First-principles data

With LC-ωPBE-D3(BJ)/SMD//B3LYP-D4, we obtain for the aqueous oxidation of the Si-B bond of Si(OH)3-BH3⁻ (a cluster model of boron-doped silicon) by HO2⁻ (extra explicit H2O: 3, etchant: 1 mol/L, path: alternative to lowest found, mechanism: multistep oxidation) (remark: this method missed its lab check; continuum solvation is poor at so high a charge) a Gibbs free energy barrier at 25 °C (largest rise from the reactants or any preceding minimum) of 117.6 kJ/mol.
Calculations on one impact of a neutral 25 eV H atom on (100) face of TiN with no adsorbed species (along the surface normal, projectile path 1.08 Å from N at the top and 1.12 Å from Ti 0.2 Å down from the top, 0 K slab, depths from the highest atom of the host, negative above it) with r2SCAN molecular dynamics (remark: one trajectory, not a mean; leaves out the loss to the electrons, which may be larger) yield a distance from the projectile to the nearest atom at 5.7 fs of 1.36 angstrom, a distance from the projectile to the nearest atom at 6.8 fs of 0.91 angstrom, a distance from the projectile to the nearest atom at 19.5 fs of 1.03 angstrom, a distance from the projectile to the nearest atom at 25.6 fs of 0.54 angstrom, a distance from the projectile to the nearest atom at 33.3 fs of 0.93 angstrom and a distance from the projectile to the nearest atom at 49.1 fs of 1.10 angstrom.